First-principles data

crystal; space group; functional; elastic constant C11 [GPa]; elastic constant C12 [GPa]; elastic constant C13 [GPa]; elastic constant C33 [GPa]; elastic constant C44 [GPa]; elastic constant C14 [GPa]
magnesium palladium arsenide Mg3Pd4As; R-3m; DFT-r2SCAN; 173; 90.2; 75.6; 197; 21.4; -17.6